Simulation summary

We ran DFT (PBEsol) on a single Ru adatom on Cu(111) with In in a quarter of its top layer (remark: the same calculation in r2SCAN+rVV10 missed its lab check on metal adatoms; functionals disagree on its spin; the added element's arrangement is assumed) and found that its atomic adsorption energy with respect to the isolated atom (negative means binding) is -4.936 eV. When one ruthenium adatom on a 1×1 commensurate molybdenum overlayer two atomic layers thick on W(110) is calculated with DFT (PBEsol) (remark: the same calculation in r2SCAN+rVV10 missed its lab check on metal adatoms; the added element's arrangement is assumed), the atomic adsorption energy with respect to the isolated atom (negative means binding) is -7.136 eV. When a single Rh atom adsorbed on a two-monolayer pseudomorphic Rh film on Ru(0001) is calculated with r2SCAN+rVV10 (remark: this method missed its lab check on metal adatoms; the program warned about an electronic state; functionals disagree on its spin; the slab's magnetism may be an artefact; the added element's arrangement is assumed), the atomic adsorption energy with respect to the isolated atom (negative means binding) is -4.387 eV. When a single Mo adatom on Co(0001) with Zn in a quarter of its top layer is calculated with RPBE (remark: the same calculation in r2SCAN+rVV10 missed its lab check on metal adatoms; the added element's arrangement is assumed), the atomic adsorption energy with respect to the isolated atom (negative means binding) is -3.469 eV.